Calculated properties

WMo3Te8 [Pmm2], neutral Te vacancy (site 3 of 4), 24-atom cell, from the pure elements; PET-OMat-S (machine-learned potential) (remark: doubtful: it includes the strain energy of another functional's geometry); formation enthalpy 2.94 eV